Computed values

r2SCAN meta-GGA run on amorphous InGaZnO4, In atom (bonded to 6 O; 3.13 Å from the defect) at an O vacancy holding two H (charge 0; as two H on metals; the missing O was bonded to 2 Ga and 1 Zn; nearest metals Ga at 1.7 Å, Ga at 1.9 Å, Zn at 2.0 Å, Zn at 3.8 Å and In at 3.9 Å) (remark: such values missed their lab check, which had only other elements; a learned potential made the glass) finished: ¹¹⁵In NMR quadrupolar coupling parameter C_Q = 122 MHz, EFG asymmetry parameter η = 0.63